Simulation summary

Calculations on LaCoGe3 (Cmmm) with DFT (r2SCAN) yield a formation enthalpy of -0.5 eV atom⁻¹.

With DFT (r2SCAN), we obtain for Mg2Pd5Zn (Pbam) a Pd-4d N(EF) per eV per Pd atom of 0.16 and a Zn-3d N(EF) per eV per Zn atom of 0.005.

Calculations on PdV2O6 (C2/c) with DFT (r2SCAN) yield a ratio of bulk modulus to shear modulus of 3.14, a longitudinal acoustic velocity of 4.57 km/s, a transverse sound velocity of 2.16 km/s, a mean sound velocity vm of 2.43 km/s, a characteristic Debye temperature Θ of 301 K and a minimal lattice thermal conductivity (k_min) of 0.86 W m⁻¹ K⁻¹.

Calculations on Cu2Au7Al2 (Immm) with DFT (r2SCAN) yield a maximum ρλ over the transport axes of 14.6 ×10⁻¹⁶ Ω m².

With hybrid DFT (HSE06), we obtain for VMoF6 (R-3) a calculated direct band gap of 2.76 eV.

Calculations on Sr3Ag3Sn8 (C2/m) with DFT (r2SCAN) yield a calculated band gap of 0.0 eV.

With hybrid DFT (HSE06), we obtain for La3Mn4CmO12 (Pm) a calculated band gap of 0.7 eV.

With DFT (r2SCAN), we obtain for CoRuRh2Ir4 (P2/m) a maximum ρλ over the transport axes of 11.1 ×10⁻¹⁶ Ω m².

Calculations on Sm3Ti3O8Se2 (P21/m) with r2SCAN+U (remark: 4f levels left out) yield a calculated direct band gap of 0.89 eV.

With DFT (r2SCAN), we obtain for ScCu4ZnGa2 (R-3m) a reflection dip wavelength λ_dip of 500 nm and a reflectance R(λ_dip) of 49 %.

With DFT (r2SCAN), we obtain for LaPd2Au (P4/mmm) a density of states at the Fermi level with spin-orbit coupling of 0.23 per eV per atom.

With DFT (r2SCAN), we obtain for Pd9Si2Sb (P4/mmm) a Pd-4d N(EF) per eV per Pd atom of 0.22, a Si-3p N(EF) per eV per Si atom of 0.26, a Sb-5s N(EF) per eV per Sb atom of 0.054 and a Sb-5p N(EF) per eV per Sb atom of 0.55.

With hybrid DFT (HSE06), we obtain for Ba2YTi3O8 (P4/mmm) a maximum absolute local magnetic moment on Ti (atomic-sphere integration) of 0.42 μ_B.

With DFT (r2SCAN), we obtain for Sc2SnS4 (Cmcm) a shear modulus G of 33.2 GPa, an elastic modulus of 84.6 GPa, a Poisson ratio of 0.28, a crystal density of 3.72 g/cm³, a hydrostatic bulk modulus of 62.5 GPa and a universal anisotropy factor AU of 0.29.

Calculations on Li2Ge3Br8 (C2/m) with r2SCAN+rVV10 shifted to the HSE06 gap yield a principal refractive index at 589 nm (axis inclined 47° to c) of 2.41, a refractive index along the b axis at 589 nm of 2.42 and a RI at 589 nm (vibration direction 27° from a) of 2.42.

With r2SCAN+rVV10, we obtain for Cs3Cd2Br3Cl4 (Immm) a formation enthalpy of -1.8 eV atom⁻¹.

Calculations on CsKPdH2 (I4mm) with DFT (r2SCAN) yield a ⟨q_Bader⟩(Cs) of 0.73 e, a ⟨q_Bader⟩(K) of 0.79 e, a ⟨q_Bader⟩(Pd) of -0.53 e and a ⟨q_Bader⟩(H) of -0.49 e.

Calculations on Ag3InGa2Se6 (I-4) with r2SCAN+rVV10 yield a dE_g/dP of 38.8 meV/GPa, a calculated derivative of the band gap with respect to ln V of -2.26 eV, a calculated V(∂Eg^dir/∂V) of -2.26 eV and a hydrostatic bulk modulus of 58.4 GPa.

Calculations on EuNiIn4 (Cmcm) with DFT (r2SCAN) yield a formation enthalpy of -0.4 eV atom⁻¹.

With DFT (r2SCAN), we obtain for TaW2 (P-3m1) a spectral reflectance R(λ) at 450 nm of 51 %, a spectral reflectance R(λ) at 550 nm of 54 %, a spectral reflectance R(λ) at 633 nm of 58 % and a spectral reflectance R(λ) at 650 nm of 59 %.

With r2SCAN+U+rVV10, we obtain for TlCu2MoCl8 (P-1) an absolute value of the spin moment μS at the Cu site (SOC included) of 0.33 μ_B and an absolute value of the spin moment μS at the Mo site (SOC included) of 1.46 μ_B.

With r2SCAN+U, we obtain for CuCoAlO4 (P4122) an ab-plane hole mass of 14 m₀ and a c-axis hole mass mh,c of 2.1 m₀.

Calculations on BaAlH5 (Pna21) with DFT (r2SCAN) yield a shear modulus G of 25.3 GPa, an elastic modulus of 62.5 GPa, a Poisson ratio of 0.24, a crystal density of 3.43 g/cm³, a hydrostatic bulk modulus of 39.6 GPa and a universal anisotropy factor AU of 0.29.

Calculations on Hf3Zr3PtBi2 (P-62m) with DFT (r2SCAN) yield a L* value of 78, a redness (a*) of -2, a CIELAB b* (+ yellow, − blue) of 7 and a C* of 7.

Calculations on HfZrFeNi (F-43m) with DFT (r2SCAN) yield a Bader volume averaged over Hf sites of 14.7 Å³, a Bader volume averaged over Zr sites of 14.1 Å³, a Bader volume averaged over Fe sites of 18.0 Å³ and a Bader volume averaged over Ni sites of 17.7 Å³.

Calculations on ErPdPb (P-62m) with DFT (r2SCAN) yield a reflection dip wavelength λ_dip of 470 nm and a reflectance R(λ_dip) of 43 %.

Calculations on CoInTaS3 (P21/m) with hybrid DFT (HSE06) yield a calculated band gap of 0.1 eV.

Calculations on Pt2Ge (Pnma) with DFT (r2SCAN) yield an Im ε_inter at ħω = 0.5 eV of 24, an Im ε_inter at ħω = 0.75 eV of 13, an Im ε_inter at ħω = 1 eV of 15, an Im ε_inter at ħω = 1.25 eV of 22, an Im ε_inter at ħω = 1.5 eV of 27 and an Im ε_inter at ħω = 2 eV of 26.

Calculations on Zr2PdAu (Pmc2_1) with DFT (r2SCAN) yield a cell volume per atom of 20 A^3/atom.

Calculations on Sr2RuPt3Ge4 (P-4m2) with DFT (r2SCAN) yield a B0 of 116 GPa.

Calculations on Na3Ca3AlP4 (P63mc) with DFT (r2SCAN) yield an ab-plane hole mass of 1.4 m₀ and a c-axis hole mass mh,c of 0.28 m₀.

Calculations on Na3La2UTe6 (C2/m) with r2SCAN+rVV10 yield an electron occupation of the 5s subshell per tellurium atom of 1.7, a DOS-weighted average of E − E_VBM over occupied Te 5s states of -10.97 eV, an electron occupation of the 5p subshell per tellurium atom of 4.7 and a DOS-weighted average of E − E_VBM over occupied Te 5p states of -2.57 eV.